Calculated properties

Q: What does ωB97M-V//ωB97X-D3(BJ) give for the gas-phase ion-pair formation e⁻ + Ti(SiMe3)(OMe)3 → Ti(OMe)3⁺ + SiMe3⁻ + e⁻ (remark: not checked against measurements)?
A: The thermodynamic threshold (T = 0 K) is 7.83 eV.

Task: estimate the DFT-r2SCAN result for H_i defect in amorphous In-Hf-Zn oxide, cation ratio In:Hf:Zn = 3:1:2 (averaged across sites, E$_{F}$ at the CBM, relative to half the H$_{2}$ energy) (remark: a learned potential made the glass; not checked against measurements; some of its traps are shallow in r2SCAN, and may ionise in a larger cell).
Answer: ΔE$_{f}$ (charge -1) 0.59 eV